First-principles data

Crystal	Symmetry	Case	Functional	Remark	Result
Ga$_2$Se$_2$S	Cm	-1.5% biaxial strain in the (100) plane	PBE0+SOC	-	theoretical direct gap E$_g$,dir 2.568 eV
Cd$_4$SrO$_5$	I4/m	-	HSE06 hybrid DFT	doubtful: it includes the strain energy of another functional's geometry	heat of formation -1.39 eV/atom
RhCo$_7$	Fm$\bar{3}$m	-	PET-OMat-S (machine-learned potential)	-	heat of formation 0.04 eV/atom
Cd$_4$ZnS$_3$Te$_2$	R3m	-	SevenNet-0+D3(BJ) (machine-learned potential)	-	heat of formation -0.52 eV/atom